DFT results

amorphous Si3N4 with 4.3 NH2 and 4.3 NH per nm², reaction N-H* + Hf(NO3)4 → N-Hf(NO3)3* + HNO3 at a full inhibitor layer of acetic acid (bound by AcOH + NH2* → C2H3O2* + NH3; 4.3 per nm²), 1.16 nm² cell, gas at 10 Pa by transition-state theory on optB88-vdW//r²SCAN+rVV10 (remark: not checked against measurements; from a constrained structure, not a true saddle; its edge-sharing tetrahedra may be unusually reactive; one patch of a glass that a learned potential made; the slab has a lower form; with estimated vibrations) → kB T² d ln k/dT for the reaction from the adsorbed state at 250 °C 1.78 eV, log10 k_fwd (k_fwd in s⁻¹, adsorbed reactant) at 250 °C -4.1, log10 of the backward rate constant (s⁻¹) at 250 °C 12.3, log10 of the reaction probability per impingement at T = 250 °C -11.8
α-SnO in P4/nmm, chromium atom occupying a tin lattice site by HSE → dNN(Cr–O) at q = 0 1.99 Å, off-center distance of the Cr dopant, charge state 0 0.73 Å